At the r2SCAN+rVV10 level, the Cu2GaTe3 (1 0 0) surface (Cc) shows a surface energy of 0.61 J/m2.
At the r2SCAN+rVV10 level, the Ga2TeS2 (1 0 1) surface (I41md) (remark: may be polar) shows a surface energy of 0.67 J/m2.
At the r2SCAN level, the Ba2Pd17 (10-11) surface (R-3m) shows a surface energy of 1.21 J/m2.
According to r2SCAN+U, the ZnNiSi2O6 (0 1 0) surface (C2/c) has a surface energy of 0.96 J/m2.
According to r2SCAN, the ZrMoN2 (1 0 3) surface (Pnma) has a surface energy of 1.98 J/m2.
At the r2SCAN level, the Ti3VMo (2 0 -1) surface (C2/m) shows a surface energy of 2.15 J/m2.
According to LDA, the ScZnGa2 (1 0 0) surface (P4/mmm) has a surface energy of 1.53 J/m2.
According to r2SCAN, the Ti3Pd7 (0 0 1) surface (C2/m) has a surface energy of 1.94 J/m2.
At the r2SCAN level, the CuBe2GaS4 (1 0 3) surface (I-4) shows a surface energy of 0.76 J/m2.
At the r2SCAN level, the (332) surface of Nb4NiSi (P4/mcc) (no spin) shows a surface energy of 2.58 J/m2.
According to r2SCAN, the Li2AuGa (1 1 1) surface (F-43m) has a surface energy of 0.73 J/m2.
According to r2SCAN+rVV10, the CdZn4Se5 (1 3 2) surface (I-4) has a surface energy of 0.54 J/m2.
According to r2SCAN+rVV10, the CuAu-ordered InGaSb2 (1 0 0) surface has a surface energy of 0.60 J/m2.
At the r2SCAN level, the Ag2SnTe2S (1 1 0) surface (Cc) shows a surface energy of 0.25 J/m2.
At the r2SCAN+rVV10 level, the (310) surface of Tl2HgSnSe4 (I-42m) shows a surface energy of 0.41 J/m2.
At the r2SCAN+rVV10 level, the Pb24O23Se (0 1 1) surface (Amm2) shows a surface energy of 0.40 J/m2.
At the r2SCAN+rVV10 level, the AgZn3InS5 (3 1 0) surface (C2221) shows a surface energy of 0.68 J/m2.
At the r2SCAN level, the YB6 (1 1 1) surface (Pm-3m) shows a surface energy of 1.42 J/m2.
At the r2SCAN+rVV10 level, the KCd2Sb2 (1 1 3) surface (P4/nmm) shows a surface energy of 0.52 J/m2.
At the r2SCAN level, the Zr6Sb2N (1 0 2) surface (Amm2) (remark: perhaps lowered by a distortion) shows a surface energy of 1.18 J/m2.
According to r2SCAN, the SrSn3Se4 (0 0 1) surface (Pm) has a surface energy of 0.33 J/m2.
At the r2SCAN+rVV10 level, the Sc3AlO (2 1 1) surface (Pm-3m) shows a surface energy of 1.73 J/m2.
According to r2SCAN, the (111) surface of LiAlO2 (I-42d) has a surface energy of 1.69 J/m2.
At the r2SCAN+rVV10 level, the (121) surface of Sr8P5F (I-4) (remark: may be polar) shows a surface energy of 0.73 J/m2.